When WCrNi₆ (Pmm2) (uniaxial strain ε = -2% along [010]) is calculated with PBEsol+DMFT, the maximum PM-phase persistent d-shell moment is 1.571 Bohr magnetons, the largest equal-time local magnetic moment of any d shell is 2.579 Bohr magnetons and the mass enhancement m*/m is 1.954.